DFT results

Crystal, Case, Method, Remark, Result
SiF2CH3(ads) → SiFCH3(ads) + F(ads) on Si-terminated Mo3Si(110), -, optB88-vdW//rev-vdW-DF2, the same calculation in rev-vdW-DF2 missed its lab check, reaction barrier measured from the adsorbed reactant 0.36 eV
scission of surface-bound HCOOH into surface-bound HCO and OH on Rh(111), -, RPBE//rev-vdW-DF2, -, reaction barrier measured from the adsorbed reactant 0.79 eV; transition-state energy relative to the gas-phase reactant 0.71 eV
"loss of one F atom from adsorbed SiHF to the Mo(111) surface, leaving SiH* and F*", -, RPBE//rev-vdW-DF2, -, reaction barrier measured from the adsorbed reactant 0.16 eV
the reaction CH2NH* → CH2* + NH* on Al/Sc-terminated Al3Sc(111), -, rev-vdW-DF2, this method missed its lab check, reaction barrier measured from the adsorbed reactant 1.02 eV; transition-state energy relative to the gas-phase reactant -1.09 eV
the reaction Al(CH3)3Br* → Al(CH3)2Br* + CH3* on Al-terminated Al3Ti(110), -, rev-vdW-DF2, "this method missed its lab check; only an estimate, as no saddle converged; further bonds break past the saddle", reaction barrier measured from the adsorbed reactant 0.33 eV
the reaction Ru(acac)3* → Ru(CH3C(O)CC(CH3)O)(acac)2* + H* on Al-terminated RuAl(100), acac: acetylacetonate, rev-vdW-DF2, this method missed its lab check; a much lower path may exist, reaction barrier measured from the adsorbed reactant 1.98 eV; transition-state energy relative to the gas-phase reactant -1.51 eV
scission of surface-bound CH2NH into surface-bound CH2 and NH on Ru(0001), -, RPBE//rev-vdW-DF2, -, reaction barrier measured from the adsorbed reactant 1.18 eV; transition-state energy relative to the gas-phase reactant 0.13 eV
"loss of one H atom from adsorbed HCO to the Ni(111) surface, leaving CO* and H*", -, rev-vdW-DF2, this method missed its lab check, reaction barrier measured from the adsorbed reactant 0.21 eV
the reaction CH3OH* → CH3O* + H* on Ni/Si-terminated NiSi(010) (axes b < a < c), -, rev-vdW-DF2, this method missed its lab check, reaction barrier measured from the adsorbed reactant 0.15 eV; transition-state energy relative to the gas-phase reactant -0.71 eV
elementary step *BO → *B + *O on the Si-terminated (111) surface of CoSi2, -, rev-vdW-DF2, "this method missed its lab check; only an estimate, as no saddle converged", reaction barrier measured from the adsorbed reactant 1.87 eV
"SiHCl3* -> SiCl3* + H* on RhSi(011) with the MnP structure, Si-terminated, in the b < a < c setting", -, optB88-vdW//rev-vdW-DF2, the same calculation in rev-vdW-DF2 missed its lab check, reaction barrier measured from the adsorbed reactant 0.08 eV; transition-state energy relative to the gas-phase reactant -0.50 eV
the reaction Al(CH3CH(CH2)CH3)I* → AlI* + CH3CH(CH2)CH3* on Al-terminated θ-CuAl2(001), -, optB88-vdW//rev-vdW-DF2, the same calculation in rev-vdW-DF2 missed its lab check, reaction barrier measured from the adsorbed reactant 0.60 eV
dissociation of Ta(CH3O)3(NH)* into Ta(CH3O)3N* and H* on N-terminated ε-TaN(10-11), -, optB88-vdW//rev-vdW-DF2, the same calculation in rev-vdW-DF2 missed its lab check, reaction barrier measured from the adsorbed reactant 0.77 eV
reaction TaCp(CO)3* → TaCp(CO)2* + CO* on Si-terminated TaSi2(10-12), -, RPBE//rev-vdW-DF2, "the surface itself rearranges; the barrier may be far too high, as the path may not begin at the reactant's lowest pose; an earlier saddle may be higher", reaction barrier measured from the adsorbed reactant 0.50 eV
reaction Ni(iPr-amd)2* → Ni(CH3CH(CH3)NC(CH2)NCH(CH3)CH3)(iPr-amd)* + H* on Si-terminated NiSi2(111), "iPr-amd: N,N'-diisopropylacetamidinate", r2SCAN+rVV10//rev-vdW-DF2, the same calculation in rev-vdW-DF2 missed its lab check, reaction barrier measured from the adsorbed reactant 1.86 eV; transition-state energy relative to the gas-phase reactant -1.49 eV
reaction W((CH3)3CN)2(N(CH3)2)2* → W((CH3)3CN)2(N(CH3)2)* + N(CH3)2* on W(110), -, rev-vdW-DF2, this method missed its lab check, reaction barrier measured from the adsorbed reactant 0.19 eV; transition-state energy relative to the gas-phase reactant -4.38 eV
SiCl2F* ⟶ SiClF* + Cl* dissociation on the mixed Ru/Si-terminated (110) facet of RuSi (CsCl type), -, RPBE//rev-vdW-DF2, the saddle is mainly another motion than the bond's breaking, reaction barrier measured from the adsorbed reactant 0.91 eV
elementary step CHOH* → HCO* + H* on Si-terminated MoSi2(10-11) (hexagonal phase), -, r2SCAN+rVV10//rev-vdW-DF2, the same calculation in rev-vdW-DF2 missed its lab check, reaction barrier measured from the adsorbed reactant 0.72 eV
the reaction Ti(NH)I2* → TiNI2* + H* on N/Ti-terminated TiN(100), -, r2SCAN+rVV10//rev-vdW-DF2, the same calculation in rev-vdW-DF2 missed its lab check, reaction barrier measured from the adsorbed reactant 1.25 eV
splitting of Ir(CH3)(CO)3* into Ir(CO)3* + CH3* on the mixed aluminum/iridium-terminated IrAl(110) surface, -, optB88-vdW//rev-vdW-DF2, the same calculation in rev-vdW-DF2 missed its lab check, reaction barrier measured from the adsorbed reactant 1.04 eV
CH3* dissociation to CH2* + H* on the RhAl(110) surface exposing both Al and Rh, -, RPBE//rev-vdW-DF2, -, reaction barrier measured from the adsorbed reactant 0.70 eV
"detachment of CH3 from surface-bound Al(CH3), with both CH3 and Al staying adsorbed, on Al/Ni-terminated NiAl(110)", -, r2SCAN+rVV10//rev-vdW-DF2, the same calculation in rev-vdW-DF2 missed its lab check, reaction barrier measured from the adsorbed reactant 1.69 eV
CCN(ads) → C2(ads) + N(ads) on Si-terminated NbSi2(10-12), -, rev-vdW-DF2, this method missed its lab check; the surface itself rearranges, reaction barrier measured from the adsorbed reactant 1.14 eV
SiHF2(ads) → SiF2(ads) + H(ads) on Si-terminated PtSi(011) (axes b < a < c), -, RPBE//rev-vdW-DF2, -, reaction barrier measured from the adsorbed reactant 0.67 eV